Computed values

When HCl adsorbed on bare rutile-phase GeO₂(110) (coverage 0.93 per nm², reacted: split into Cl (on Ge) and H (on O), 1 Cl-H bond opened) is calculated with RPBE-D3//r2SCAN+rVV10 (remark: not checked against measurements; depends on the slab's thickness), the ΔE_ads, reactive, from the gas phase (exothermic < 0) is -1.48 eV.
When the surface reaction SiCl₃CH₃_ads → SiCl₂CH₃_ads + Cl_ads on CoSi(100), Co/Si termination is calculated with optB88-vdW//rev-vdW-DF2 (remark: not checked against measurements; an adsorbed state has a lower form, perhaps behind a barrier), the reaction energy for separately adsorbed reactants and products is -0.89 eV.
When the reaction Si-N + HCl → Si-Cl + H-N of one molecule with one Si-N bond in non-crystalline SiCN hydrogenated to 39 at.% H (cell formula Si₃₆N₂₂C₂₈H₅₄) (lowest found in a search over such bonds) is calculated with rev-vdW-DF2 on r2SCAN+rVV10 geometries (remark: the same calculation in r2SCAN+rVV10 missed its lab check on reaction energies; the glass is a bond-switching model), the ΔE_rxn (vs. free molecule + empty glass, negative = favourable) is -1.45 eV.
When an O atom (neighbours Ga at 1.84 Å (which has 4 O), In at 2.08 Å (5 O), In at 2.13 Å (5 O); 2.16 Å from the defect) at an O vacancy (charge +2; the missing O was bonded to 4 In; nearest metals In at 2.3 Å, In at 2.3 Å, In at 2.5 Å, In at 3.0 Å and In at 3.2 Å) in amorphous In-Ga oxide (In:Ga = 3:1) is calculated with r2SCAN (remark: such values missed their lab check; a learned potential made the glass; includes a lasting rearrangement of the glass), the ¹⁷O quadrupolar coupling constant C_Q is 5.99 MHz and the EFG tensor asymmetry is 0.16.
When a Cl atom (in Cl4Si2; bonded to Si; Cl-Si 2.11 Å; one of 3 alike) of the adsorbed product of the step N-H* + N-Si(SiCl3)Cl2* → (N)2Si(SiCl3)Cl* + HCl (earlier: Si2Cl6 binds at N-H and loses Cl as HCl; SiCl3 = trichlorosilyl) on β-Si3N4(0001) with 6.0 NH2 and 6.0 NH per nm² (coverage 0.67 per nm²) is calculated with r2SCAN ΔSCF on r2SCAN+rVV10 geometries (remark: its lab check passed, but had no case like this; the product may have lower forms), the BE(Cl 2p3/2) relative to E_vac of the surface prior to adsorption (single-line experimental calibration) is 203.19 eV.
We ran optB88-vdW//rev-vdW-DF2 on Si-terminated NiSi₂(111) with an adlayer of C atoms (1.15 nm² cell) (remark: not checked against measurements; the surface itself rearranges; lies above a mixture of thinner and denser layers in rev-vdW-DF2; may be far too high, as forms that rebuild the surface were set aside) and found that its average formation energy per adsorbate at a coverage of 5.2 nm⁻², relative to gas-phase CH₄ and H₂ is 2.57 eV.
When one He atom in amorphous sp²-bonded BN (at one cell's bottleneck, in a ring of 7 B and 7 N atoms, centred 1.7 Å from the nearest atom of the undisturbed glass, closest contact He to N 2.19 Å) is calculated with r2SCAN on r2SCAN+rVV10 geometries (remark: not checked against measurements; the glass is a bond-switching model), the permeation barrier (highest point on the lowest-barrier path through the glass, relative to the free gas) is 1.11 eV and the energy barrier for diffusion along the easiest path through the glass (highest point minus lowest-energy site) is 1.12 eV.
When an In atom (neighbours O at 2.03, 2.12, 2.25, 2.26 and 2.59 Å; H at 1.96 Å; nearest metal Ga at 2.95 Å; 1.96 Å from the defect) at an O vacancy holding two H (charge +2; as one H on metal and a hydroxyl; the missing O was bonded to 2 In and 1 Zn; nearest metals In at 2.0 Å, In at 2.1 Å, Zn at 2.3 Å, In at 3.2 Å and Zn at 3.3 Å) in amorphous 5:1:3 indium-gallium-zinc oxide is calculated with HSE06 on r2SCAN geometries (remark: such values missed their lab check, which had only other elements; a learned potential made the glass), the nuclear quadrupole interaction constant C_Q(¹¹⁵In) is -304 MHz and the EFG tensor asymmetry is 0.52.
We ran RPBE//rev-vdW-DF2 on the formation of cyclo[CH₂CH₂CH₂CH₂CH₂CH]* and H* from cyclo[CH₂CH₂CH₂CH₂CH₂CH₂]* on the Si termination of tetragonal WSi₂(112) (remark: not checked against measurements) and found that its reaction energy for separately adsorbed reactants and products is -0.61 eV.
When the reaction [C5H4N]* + Ru(tmm)(CO)3 → [C5H4N]Ru(tmm)(CO)2* + CO (Ru(tmm)(CO)3 = tricarbonyl(trimethylenemethane)ruthenium) at a full inhibitor layer of pyridine (bound by pyridine → C5H4N* + ½ H2; 4.5 per nm²) on clean TiN (100) facet (1.78 nm² cell) is calculated with rev-vdW-DF2//r2SCAN+rVV10 (remark: not checked against measurements; from a constrained structure, not a true saddle; its electronic state is in doubt), the ΔE‡ (from the adsorbed state) is 6.85 eV.
When gaseous AlBr2 (name: aluminium dibromide) is calculated with ωB97M-V//ωB97X-D3(BJ), the Al 3s contribution to the orbital occupied by the extra electron at the optimized anion geometry is 49 %, the Br 4p contribution to the orbital occupied by the extra electron at the optimized anion geometry is 30 %, the Al 3p contribution to the orbital occupied by the extra electron at the optimized anion geometry is 17 %, the share of the attached electron's orbital in the relaxed anion not accounted for by the isolated atoms' occupied shells is 5 % and the root-mean-square orbital radius r_rms of the excess electron (relaxed anion) is 2.2 angstrom.
When the dissociation of adsorbed Al(CH₃)₂F into adsorbed Al(CH₃)₂ and F on W(110) is calculated with harmonic transition-state theory on optB88-vdW//rev-vdW-DF2 (remark: the same calculation in rev-vdW-DF2 missed its lab check on barriers), the log10 of the reverse rate coefficient in s⁻¹ per surface site at 300 °C, for unit coverages of the reacting species is 11.5 and the log10 of the reactive sticking probability at 300 °C is 0.0.
In the lab, ZnSe (F-43m) shows a defect level above the valence band of 1.75 eV (for Ti, donor (0/+), substitutional on cation site). When Zn-site Ti (TiZn) in zincblende ZnSe [F4̄3m, No. 216] is calculated with HSE06 (remark: less sure for a partly filled d or f shell; the host's gap may be too narrow; this method missed its lab check), the (2+/+) CTL above the VBM is 0.31 eV, the (2+/+) CTL below the CBM is 2.11 eV, the (+/0) CTL above the VBM is 1.38 eV and the (+/0) CTL below the CBM is 1.04 eV.
We ran rev-vdW-DF2//r2SCAN+rVV10 on the etch step (*O)3SiF + ClF3(g) → (*O)2SiF2 + *OClF2 (ClF3 breaking the Si-O back bond) on α-cristobalite SiO₂(101) surface with a coverage of 4.9 F/nm² (1.63 nm² cell) (remark: r2SCAN+rVV10 missed its lab check on barriers; a lower path may exist; other bonds change too) and found that its reverse activation barrier is -0.01 eV.
We ran HSE06 on the fluorine-on-oxygen substitutional defect in amorphous indium-gallium-zinc oxide (In:Ga:Zn molar ratio of 2:1:3) (at an O site originally bonded to Zn at 1.98 Å, Zn at 2.08 Å, In at 2.17 Å, In at 2.22 Å, Fermi level at the conduction band minimum, against ½F2 and ½O2) (remark: a learned potential made the glass; not checked against measurements; one site in one model; in a larger cell the conduction band may take its electrons) and found that its formation energy of the defect in the -1 charge state is 1.22 eV.
We ran ωB97X-D3(BJ) on gaseous AlMe(NH2)⁻ (singlet, anion of: amido(methyl)aluminium) and found that its Al-C internuclear distance is 2.053 angstrom, its Al-N internuclear distance is 1.853 angstrom and its θ(C–Al–N) is 98 degrees.
When the homogeneous gas-phase ligand metathesis TaCl₅ + SiH₃N(CH₃)₂ → Ta(N(CH₃)₂)Cl₄ + SiH₃Cl is calculated with transition-state theory with Eckart tunneling on ωB97M-V//ωB97X-D3(BJ) (remark: not checked against measurements), the common logarithm of the limiting high-pressure reaction probability per collision at 100 °C is -8.3, the common logarithm of the limiting high-pressure reaction probability per collision at 200 °C is -8.0, the common logarithm of the limiting high-pressure reaction probability per collision at 300 °C is -7.7 and the common logarithm of the limiting high-pressure reaction probability per collision at 400 °C is -7.5.
When a Ga atom (bonded to 4 O; 3.33 Å from the defect) at an O vacancy (charge +2; the missing O was bonded to 1 In, 1 Ga and 1 Zn; nearest metals Zn at 1.9 Å, In at 2.2 Å, Ga at 2.5 Å, Ga at 3.2 Å and Ga at 3.3 Å) in low-density amorphous InGaZnO₄ (4.75 g/cm³) is calculated with LAK on r2SCAN geometries (remark: such values missed their lab check; a learned potential made the glass), the ⁷¹Ga NMR quadrupolar coupling parameter C_Q is 29.1 MHz.
We ran r2SCAN ΔSCF on r2SCAN+rVV10 geometries on a C atom (bonded to 3 H and C) of intact adsorbed BuNH2 on Ru(0001)-(1×1)-H with H in all fcc hollows (coverage 0.99 per nm²) (remark: not checked against measurements) and found that its initial-state part of the C 1s shift (relative to C bonded to 3 H and C in gaseous BuNH2, after adding the adsorbate-free surface's work function) is 0.84 eV.
When interstitial H in amorphous Ga-Zn oxide (Ga:Zn = 2:1) (168-atom sample no. 8) is calculated with r2SCAN + transition-state theory (remark: a learned potential made the glass; the activation energy is too high, to judge by measurements), the log10 of the effective defect diffusivity in cm²/s at 100 °C, Fermi level at the conduction band minimum, including trapping at charge -1 is -18.0, the log10 of the effective defect diffusivity in cm²/s at 200 °C, Fermi level at the conduction band minimum, including trapping at charge -1 is -14.6, the log10 of the effective defect diffusivity in cm²/s at 300 °C, Fermi level at the conduction band minimum, including trapping at charge -1 is -12.3 and the log10 of the effective defect diffusivity in cm²/s at 400 °C, Fermi level at the conduction band minimum, including trapping at charge -1 is -10.7.
We ran PW6B95-D3(BJ)//ωB97X-D3(BJ) on the AlCl₃···SiCl₃ pre-reaction complex for gas-phase abstraction leading to AlCl₂ + SiCl₄ (doublet) (remark: not checked against measurements) and found that its ΔH_298 with respect to the isolated reactants is -44.0 kJ mol⁻¹.
When the reaction O-H* + MoO2Cl2 → O-MoO2Cl* + HCl at a full inhibitor layer of butylphosphonic acid (bound by BuPO3H2 + OH* → PC4H10O3* + H2O; 5.4 per nm²) on amorphous Al2O3 with 7.2 OH per nm² (1.11 nm² cell, gas at 10 Pa) is calculated with transition-state theory on rev-vdW-DF2//r2SCAN+rVV10 (remark: not checked against measurements; from a constrained structure, not a true saddle; one patch of a glass that a learned potential made; the reference layer relaxed to a lower form; the slab has a lower form; with estimated vibrations), the log k (base 10, k in s⁻¹) for the surface reaction from the adsorbed state at 400 °C is -31.2.
When gaseous GeF2Br2 (name: dibromodifluorogermane) is calculated with ωB97M-V//ωB97X-D3(BJ), the Br 4p contribution to the orbital occupied by the extra electron at the optimized anion geometry is 49 %, the Ge 4s contribution to the orbital occupied by the extra electron at the optimized anion geometry is 30 %, the Ge 4p contribution to the orbital occupied by the extra electron at the optimized anion geometry is 10 %, the F 2p contribution to the orbital occupied by the extra electron at the optimized anion geometry is 7 % and the root-mean-square orbital radius r_rms of the excess electron (relaxed anion) is 2.4 angstrom.
When CH₃N(CH₂)CH₃* decomposition to N(CH₃)₂* + CH₂* on an Al-terminated γ-TiAl(110) slab is calculated with harmonic transition-state theory on r2SCAN+rVV10//rev-vdW-DF2 (remark: the same calculation in rev-vdW-DF2 missed its lab check on barriers; the slab's lower magnetic state isn't used), the log10(k_f/s⁻¹) at 200 °C is 5.9, the log10(k_f/s⁻¹) at 300 °C is 7.3, the log10(k_f/s⁻¹) at 400 °C is 8.3 and the log10 of the reverse rate coefficient in s⁻¹ per surface site at 300 °C, for unit coverages of the reacting species is -1.1.
We ran optB88-vdW//rev-vdW-DF2 on Si3H8 adsorbed on Si-terminated CoSi2(111) (remark: the same calculation in rev-vdW-DF2 missed its lab check on binding energies; an adsorbed state has a lower form, perhaps behind a barrier) and found that its harmonic Gibbs free energy of adsorption at 10 Pa and 200 °C is 0.61 eV, its harmonic Gibbs free energy of adsorption at 10 Pa and 300 °C is 0.86 eV and its harmonic Gibbs free energy of adsorption at 10 Pa and 400 °C is 1.10 eV.
When an adlayer of CH3 on Si/Ti-terminated C54-TiSi2(131) (axes a < b < c) (1.11 nm² cell) is calculated with rev-vdW-DF2 (remark: the surface itself rearranges; at best metastable in rev-vdW-DF2), the work function at an adsorbate density of 11.8 nm⁻² is 3.85 eV and the average net Bader charge on each adsorbate at 11.8 nm^-2 is -0.64 e.
We ran r2SCAN on a Zn atom (bonded to 4 O; 3.92 Å from the defect) at an O vacancy (charge +2; the missing O was bonded to 2 In and 2 Zn; nearest metals Zn at 2.1 Å, In at 2.4 Å, In at 2.5 Å, Zn at 2.5 Å and In at 3.2 Å) in amorphous 3:1:2 indium-gallium-zinc oxide (remark: such values missed their lab check; a learned potential made the glass) and found that its nuclear quadrupole coupling constant C_Q of ⁶⁷Zn is 23.6 MHz and its EFG tensor asymmetry is 0.59.
We ran PBEsol on rescaled r2SCAN geometries on a substrate-free layer, 0.43 nm thick, parallel to the (111) plane of cubic RuAl [Pm3̄m, No. 221] (5 atomic layers, both faces Al-terminated) (remark: functionals differ widely on its moments) and found that its density of states at the Fermi level is 0.857 states/(eV atom).
We ran optB88-vdW//rev-vdW-DF2 on SiH₃SiH₂/TiSi(210) (Si termination, lattice parameters b < c < a) (remark: the same calculation in rev-vdW-DF2 missed its lab check) and found that its formation energy relative to SiH₄(g) and H₂(g) is -1.66 eV.
When Cl atom transfer from adsorbed Al(C₂H₅)₂Cl to the Al-terminated Al₃Ta(110) surface, leaving Al(C₂H₅)₂* is calculated with RPBE//rev-vdW-DF2, the transition-state energy relative to the adsorbed reactant is 0.35 eV and the apparent activation energy relative to the gas-phase reactant is -0.18 eV.
When cyclo-CCCH₂CH₂CHCHCH₂CH adsorbed on Rh(211) is calculated with rev-vdW-DF2 (remark: this method missed its lab check), the formation energy relative to CH₄(g) and H₂(g) is 6.27 eV.
We ran LDA on antipolar orthorhombic (Pbca) ZrO₂ doped with 6.25 cat.% Ce (clamped to the polar phase's (111) plane at +3% biaxial strain, in its own lowest orientation, one quasi-random Zr30Ce2O64 cell) (remark: not checked against measurements) and found that its film energy relative to the polar orthorhombic phase (Pca2_1) film is -0.9 meV per formula unit.